{"formula": "C", "sg": "No. 227", "case": "under uniaxial strain perpendicular to (110), in-plane lattice parameters fixed", "xc": "r²SCAN", "remark": "past the first instability in r2SCAN", "interatomic distance for the most elongated C–C neighbor pair under 21% tensile strain [Å]": 1.781, "interatomic distance for the most elongated C–C neighbor pair under 24% tensile strain [Å]": 1.819, "interatomic distance for the most elongated C–C neighbor pair under 27% tensile strain [Å]": 1.858, "interatomic distance for the most elongated C–C neighbor pair under 30% tensile strain [Å]": 1.900}